Computed values

At the r2SCAN level, interstitial B at the (211) twin boundary in θ-CuAl2 (GB solute coverage = 1.36 atoms nm⁻²) (remark: may include another fault beside the boundary) shows a shortest B-Al distance of 2.17 Å, a shortest B-Cu distance of 2.26 Å and an expansion normal to the boundary, relative to the clean one of 0.06 Å.

According to r2SCAN, interstitial B at the Σ3 (111)[1-10] symmetric tilt grain boundary in CsCl-type NiAl (1.76 solute atoms per nm²) has a shortest B-Al distance of 2.17 Å, a shortest B-Ni distance of 2.27 Å, a Bader charge of the B solute of -1.64 e and an expansion normal to the boundary, relative to the clean one of 0.11 Å.

According to r2SCAN, interstitial B at the Σ11 (113)[1-10] symmetric tilt grain boundary in L12 Al3Sc (GB solute coverage = 1.81 atoms nm⁻²) has a shortest B-Al distance of 2.18 Å, a shortest B-Sc distance of 2.72 Å, a Bader charge of the B solute of -3.75 e and an expansion normal to the boundary, relative to the clean one of -0.03 Å.